Calculated properties

We ran harmonic transition-state theory on r2SCAN+rVV10//rev-vdW-DF2 on the reaction SiCl3OCH(CH3)2* → SiCl2OCH(CH3)2* + Cl* on Si-terminated C54-TiSi2(111) (remark: the same calculation in rev-vdW-DF2 missed its lab check on barriers) and found that its log10 kf(200 °C) in s⁻¹ is 3.8, its log10 kf(300 °C) in s⁻¹ is 5.3, its log10 kf(400 °C) in s⁻¹ is 6.4, its log10 kb (s⁻¹ per site, unit coverages) at 300 °C is -0.4 and its log10 of the probability of reaction per surface impingement from the gas at 300 °C is -7.4.
We ran harmonic transition-state theory on optB88-vdW//rev-vdW-DF2 on the dissociation of adsorbed CHCHCCHO into adsorbed CHCHCCO and H on Cu(111) (remark: the same calculation in rev-vdW-DF2 missed its lab check on barriers) and found that its log10 kf(200 °C) in s⁻¹ is 4.0, its log10 kf(300 °C) in s⁻¹ is 5.7, its log10 kf(400 °C) in s⁻¹ is 6.9 and its log10 kb (s⁻¹ per site, unit coverages) at 300 °C is 7.3.